formula	symmetry	case	functional	theoretical electronic band gap [eV]
Sr2KO6I	R-3	-	MN15	6.51
LaO2	I41/amd	-	TASK	0.00
Sn2ZnMgP3Sb	P1	-	PBE0	1.88
Al3Ni5	Cmmm	(010) plane strained biaxially by +3%, remaining dimensions unchanged	DFT (r2SCAN)	0.00
Al4NiCuRh6	I4/mmm	(100) plane strained biaxially by -2.25%, remaining dimensions unchanged	hybrid DFT (HSE06)	0.00
GaRu4Sr2GeAs2	Amm2	-	hybrid DFT (HSE06)	0.00
TiLuNO2	I212121	-	hybrid DFT (HSE06)	2.48
MoW2GeC4	P3m1	-	DFT (r2SCAN)	0.00
ordered Hg0.2Zn0.8Te	I-4m2	under 6 GPa pressure	DFT (LDA)	0.83
GeSb4Se7	P-3m1	+1.5% [1-100]/[0001] shear strain	hybrid DFT (HSE06)	0.37
SnIn2ZnN4	I-42m	-	PBE0	1.53
Sc6SiGeC2	Fm-3m	biaxially strained by -0.8% in the (001) plane	hybrid DFT (HSE06)	0.00